Within DFT-r2SCAN, NbTa₂K₃O₉ (space group Cmmm) is found to have a conduction-band effective mass of 0.43 m₀.